HISS predicts that oxygen vacancy in amorphous In–Hf–Zn–O (In:Hf:Zn = 3:1:2) (remark: a learned potential made the glass; not checked against measurements; some of its traps are shallow in r2SCAN, and may ionise in a larger cell; leaves out sites that trap nothing; at some sites another trap is over 1 eV lower) has a standard deviation over sites of the transition level (+2/0) of 0.54 eV, a standard deviation over sites of the transition level (+2/0, after any downhill hop at each charge) of 0.45 eV and a standard deviation over sites of the transition level (+2/0, with both charges kept at one site) of 0.40 eV.

HSE06 (relaxed in HSE06) gives interstitial O in a-InGaZnO4 cooled at a rate of 270 K ps⁻¹ (remark: a learned potential made the glass; not checked against measurements, and a related check on crystals missed) a standard deviation over sites of the transition level (-1/-2) of 0.20 eV and a standard deviation over sites of the transition level above valence band (0/-2) of 0.20 eV.